First-principles data

LDA predicts that tetragonal RuCo2NiSi8 (#123) (under 4 GPa) has an average DOS within approximately ±0.4 eV of the Fermi level of 0.348 states/eV per atom.

TPSS gives δ3-MoN an average DOS within approximately ±0.4 eV of the Fermi level of 0.416 states/eV per atom.

r2SCAN+D3(BJ)-ATM+SOC predicts that cubic IrO2 (#205) (biaxially strained by +2% in the (111) plane, cell otherwise fixed) (remark: doubtful) has an average DOS within approximately ±0.4 eV of the Fermi level of 0.595 states/eV per atom.

PBE gives hexagonal La2Ru3Pt3B4 (#191) an average DOS within approximately ±0.4 eV of the Fermi level of 0.484 states/eV per atom.